At the HSE06 ΔSCF on r²SCAN geometries level, a Zn atom (neighbours O at 1.89, 1.94, 2.11 and 2.13 Å; nearest metal Ga at 2.73 Å; 3.78 Å from the defect) at an O vacancy (charge +2; the missing O was bonded to 2 Ga and 1 Zn; nearest metals Ga at 1.9 Å, Zn at 1.9 Å, Ga at 2.0 Å, Zn at 3.2 Å and Zn at 3.3 Å) in a-InGaZnO₄ cooled at a rate of 3 × 10¹² K/s (remark: not checked against measurements; a learned potential made the glass; without the cell's charged background, about 0.2 eV higher per unit of positive charge) shows a Zn 2p XPS binding energy shift vs. the mean over Zn atoms in the defect-free film of 0.72 eV.